Simulation summary

- PbSi4Ge5 in I-4m2, No. 119, As substituting for Ge (site 1 of 3), 1 in 25: DFT (PBE) substitution energy 0.48 eV